IrCo2Ga [No. 216], (110) surface, 8.2 Å thick layer
functional: vdW-DF
theoretical band gap Eg: 0.0 eV

Ba5AgZn4 [No. 123], (101) surface, 11.8 Å thick layer
functional: HSEsol
theoretical band gap Eg: 0.0 eV

KNaLaNbO5 [No. 129], (100) surface, 5.8 Å thick layer
functional: DFT-PBEsol
theoretical band gap Eg: 3.0 eV

CaZn3Ga [I4mm]
functional: DFT-r2SCAN
theoretical band gap Eg: 0.0 eV

Ca2LaTaO6 [No. 12], (010) surface, 11.7 Å thick layer
functional: HISS
theoretical band gap Eg: 4.8 eV

ZrNb2C3 [No. 71], (010) surface, 4.5 Å thick layer
functional: DFT-HSE06
theoretical band gap Eg: 0.0 eV

RbNaHg2Br6 [No. 148], (11-20) surface, 7.1 Å thick layer
functional: HSE12s+SOC
remark: doubtful: the cells may differ in a second way, such as a distortion that only some of them made, so their differences needn't come from the stated change
theoretical band gap Eg: 3.8 eV

Lu2C3N6 [No. 155]
functional: r2SCAN+rVV10
theoretical band gap Eg: 4.0 eV

BiInSb2Te6 [No. 6]
functional: rev-vdW-DF2
theoretical band gap Eg: 0.0 eV

Ba3Si2As4 [C2/c], (001) surface, 9.7 Å film
functional: DFT-HSE06
theoretical band gap Eg: 1.4 eV

CoPdNi3 [No. 8], (010) surface, 7.6 Å thick layer
functional: DFT-PBEsol
theoretical band gap Eg: 0.0 eV

UNi2As2 [No. 129]
functional: DFT-HSE06
theoretical band gap Eg: 0.0 eV